| crystal | symmetry | system | functional | result |
|---|---|---|---|---|
| stannite Cu2HgSnSe4 | I-42m | +4.5% shear strain between [001] and [110] | r2SCAN meta-GGA | mean distance to the nearest neighbour 2.468 Å; shortest distance from Se to its first shell of neighbours 2.413 Å; longest distance from Se to its first shell of neighbours 2.696 Å |
| trigonal AgGeBi | #156 | - | HSE03+SOC | calculated band gap 0.00 eV |
| HfZrS2Te2 | P-3m1 | - | r2SCAN+rVV10 | density of states within about 0.2 eV of the Fermi level 0.268 states/eV per atom |
| orthorhombic CrIrS | #63 | - | rVV10 | volume 16.9 Å³ per atom |
| monoclinic Al2SSeTe | #8 | - | PET-OMat-S+D3(BJ) (machine-learned potential) | shear modulus (Hill average) 18.14 GPa; Young's modulus (Hill average) 45.20 GPa; Poisson's ratio (Hill average) 0.245; longitudinal speed of sound in a polycrystal 3.761 km/s; transverse speed of sound in a polycrystal 2.184 km/s; elastic Debye temperature 245.0 K |
| hexagonal lithium iodate | #173 | +0.8% biaxial strain in the (0001) plane | HSE06 hybrid DFT | calculated smallest direct gap 5.226 eV |
| MgPb2SnTe4 | C2/m | at 3 GPa | HSE06 hybrid DFT | calculated smallest direct gap 0.921 eV |
| tetragonal Mg2PbSiSb4 | #82 | +0.8% biaxial strain in the (001) plane | HSE06 hybrid DFT | calculated smallest direct gap 0.795 eV; energy relative to the unstrained cell 0.679 meV/atom; mean in-plane stress, positive in tension 0.413 GPa |